Computed values

MACE-MPA-0 (machine-learned potential) gives monoclinic ZrW₂TaC₄ (No. 12) a lowest optical phonon at the zone centre (negative if imaginary) of 58.61 cm⁻¹.